Calculated properties

Crystal, Space group, Case, Functional, Remark, Result
LaCl3 in its bulk form, P63/m, etch reaction LaCl3(s) + 3 Hacnac(g) → La(acnac)3(g) + 3 HCl(g) (acnac = 4-iminopent-2-en-2-olate), ωB97M-V//r²SCAN+rVV10, only r2SCAN+rVV10 has a lab check's verdict, overall ΔE per removed atom 3.89 eV
P-for-N substitution at the (10-10) 180° domain wall of wurtzite-structure AlN, -, "IDB* boundary (zigzag), defect carrying charge 0, sheet density of one defect per 185 Å²", r²SCAN+rVV10, -, shortest bond length of P at its most favourable position at the domain wall 2.18 angstrom; Bader charge of P at its most stable site at the domain wall -2.37 e; shortest P bond length in the preferred domain 2.18 angstrom; Bader charge of P in its preferred domain -2.37 e
amorphous ternary oxide containing gallium and zinc in a mole ratio of 1 to 1, -, "O atom (neighbours Ga at 1.86 Å (which has 4 O), Ga at 1.94 Å (3 O), Zn at 1.94 Å (4 O); 3.08 Å from the defect) at an O vacancy (charge 0; the missing O was bonded to 1 Ga and 2 Zn; nearest metals Ga at 1.4 Å, Zn at 1.6 Å, Zn at 2.2 Å, Ga at 3.1 Å and Ga at 3.5 Å), broadening of 1 eV, energy axis shifted so the ZnO peak matches experiment", LAK with a full core hole on r²SCAN geometries, such values missed their lab check; a learned potential made the glass, oxygen K-edge XAS onset (0.25 Mb cross-section threshold) 532.15 eV; normalized first moment of the O K-edge XAS spectrum over 528–548 eV 538.51 eV; photon energy of the 1st of 2 absorption maxima at the oxygen K edge 534.2 eV; O K-edge NEXAFS peak energy (2nd peak out of 2) 536.3 eV
bare rutile GeO2(110), -, "ordered monolayer of the carboxylic acid C5H10O2 (R-COOH → RCOO* + H*, R = butyl, H* on a surface anion), 1-molecule cell, 2.8 molecules/nm²", rev-vdW-DF2, not checked against measurements; sensitive to the slab's thickness, energy change per molecule on reaction of the gas with the uncoated surface (negative if energy is released) -2.37 eV; reaction energy per unit area relative to the uncoated surface and gas-phase molecules (negative = favorable) -6.6 eV/nm²
Ga on Hf's site near the interface of amorphous HfO2 on amorphous InGaZnO4, -, "0.6 Å into the amorphous HfO2 from interface 2, at a site bonded to 8 O", DFT-HSE06, one site in one model; a metastable level; this method missed its lab check; includes rebonding, "vertical charge transition level above the VBM of amorphous InGaZnO4 (charge 0 → -1) 3.17 eV; E_rel (q: 0 → -1, after the vertical transition) 1.72 eV; vertical charge transition level above the VBM of amorphous InGaZnO4 (charge -1 → 0) 0.36 eV; E_rel (q: -1 → 0, after the vertical transition) 1.09 eV; mass-weighted distortion ΔQ (0/-1) 9.2 amu^½ Å"
amorphous ternary oxide containing indium and zinc in a mole ratio of 5 to 1, -, "In atom (bonded to 5 O at 2.07 to 2.22 Å) (the lower in coupling of 2 such), quenched structure 7, no defects", LAK on r²SCAN geometries, "such values missed their lab check, which had only other elements; a learned potential made the glass", ¹¹⁵In quadrupolar coupling constant C_Q 298 MHz
"Ge(111), with one H on each top Ge atom, after adsorbing 4.8 HCl per nm²", -, "reaction HCl(g) → HCl(surface, split or whole), 1.25 nm² cell", RPBE//r²SCAN+rVV10, "r2SCAN+rVV10 missed its lab check on metals; a rebuilt layer, which a real surface needn't reach", "cumulative average reaction energy up to this coverage, starting from zero -0.01 eV; mean energy of reaction for raising the coverage from 3.2 per nm² to this value -0.08 eV"
a shorted capacitor of polar (Pca21) Hf0.5Zr0.5O2 (111) between Ir(111) electrodes, -, "6 cation planes thick, ordered alloy, fcc Ir strained to fit the film, abrupt single-domain model, polarization counted from cubic fluorite, with 1/2 O added and 1/2 H added for each outermost cation at its top interface, polarized away from the top interface, at the interface that the polarization points away from", r²SCAN+rVV10, not checked against measurements, areal density of O-H bonds 4.4 per nm²; shortest length of O-H bonds 1.01 Å; mean length of O-H bonds 1.02 Å
"MgZnO2 (Pmc21) with Ge replacing 6.25% of the Zn atoms, i.e. 1.3×10²¹ Ge atoms per cm³", -, "chemically ordered alloy, neutral supercell dopants, host r2SCAN lattice constants, m site symmetry, SOC neglected", LAK on r²SCAN geometries, "not checked against measurements; another form is close in energy, and other methods may prefer it", E_v(doped) − E_v(undoped) for the lowest sublevel of the split edge -0.218 eV; lowest-sublevel spectral weight of the split valence band edge E_v 14 %; valence band edge shift due to doping (second split component from the bottom) 0.055 eV; Bloch spectral weight of the second level of the split VBM in order of increasing energy 65 %
shorted thin-film capacitor of wurtzite-structured Al0.75Y0.25N(0001) with C-terminated TaC(111) as top and bottom electrodes, -, "idealized single-domain stack with sharp interfaces, film of 8 cation planes with minority cations ordered in zigzag chains, its in-plane lattice imposed on TaC (NaCl prototype)", LDA on r²SCAN+rVV10 geometries, the same calculation in HSE06 missed its lab check; the electrode is strained by up to 6.2%, n-type SBH (polarization away from the interface) 0.94 eV; n-type Schottky barrier with polarisation pointing towards the interface 1.76 eV; hole SBH at the interface on the tail side of the polarization vector 1.84 eV; depth of the valence-band maximum below the electrode Fermi level (P toward the interface) 1.02 eV
interstitial Cl atom in the vicinity of the a-Al2O3/a-InGaZnO4 interface, -, "defect bonded to 1 Ga and 1 Zn at q = +1 and to 1 Ga and 1 Zn at q = -1, located in amorphous InGaZnO4 0.9 Å from interface 1", DFT-HSE06, one site in one model; includes a wider rearrangement of the stack; involves a charge at which the stack's own anions bond to each other; the defect moves or rebonds away from this site; not converged with the cell's size; this method missed its lab check, "Hubbard U of the defect level, U_eff, with q = 0 as the middle charge state -1.11 eV"
amorphous ternary oxide containing gallium and zinc in a mole ratio of 2 to 1, -, "96 O atoms, quenched structure 3, no defects", r²SCAN with semicore states, such values missed their lab check; a learned potential made the glass, mean absolute ¹⁷O quadrupolar coupling constant C_Q over all sites 4.68 MHz; average absolute nuclear quadrupole coupling constant (C_Q) of ¹⁷O for the 73 sites with 3-fold metal coordination 5.09 MHz; average absolute nuclear quadrupole coupling constant (C_Q) of ¹⁷O for the 21 sites with 4-fold metal coordination 3.10 MHz
clean (10-10) surface of β-Si3N4, -, "O atom (bonded to 2 H, and to Si of the surface) of intact adsorbed H2O, coverage 0.76 × 10¹⁴ cm⁻²", PBEsol ΔSCF on r²SCAN+rVV10 geometries, "its lab check passed, but had no case like this; less sure, as electrons probably drifted into a level that the hole pulls down", BE(O 1s) relative to E_vac of the surface prior to adsorption (single-line experimental calibration) 542.84 eV
hexagonal gallium nitride, -, "F-Mg pair (F(N)–Mg(Ga)), energetically preferred configuration in each charge state", DFT-HSE06, not checked against measurements, "variation in defect formation energy with Fermi level at the top of the valence band, charge state +1, isotropic volume change of -1.5% 134 meV; variation in defect formation energy with Fermi level at the top of the valence band, charge state +1, isotropic volume change of +1.5% -136 meV; E_form(ε_biax = -2%) − E_form(ε_biax = 0), (001) plane, q = +1, E_F = E_V 331 meV; E_form(ε_biax = +2%) − E_form(ε_biax = 0), (001) plane, q = +1, E_F = E_V -236 meV; change in defect formation energy at -1% strain under uniaxial stress along [100] for charge state +1, most favorable orientation, Fermi level at the VBM 90 meV; change in defect formation energy at +1% strain under uniaxial stress along [100] for charge state +1, most favorable orientation, Fermi level at the VBM -37 meV"
gaseous Fe(CO)3(PF3)⁻, -, anion of: tricarbonyl(trifluorophosphine)iron, ωB97M-V//ωB97X-D3(BJ), -, ground-state multiplicity 2
wurtzite Zn0.67Mg0.33O with Na on 8.33% of the cation sites and compensating vacancies on 4.17% of the O sites, -, "stress-free, one quasi-random Zn28Mg16Na4O46 cell, lowest unconstrained path found for polarization reversal in 48 formula units", DFT (LDA), not checked against measurements, activation barrier for ferroelectric switching 45.5 meV per formula unit